Simulation summary

| Formula | Symmetry | Method | Rh d-band centre (occupied states only) [eV] |
|---|---|---|---|
| Rh3Be2As | P-3m1 | r2SCAN meta-GGA | -3.56 |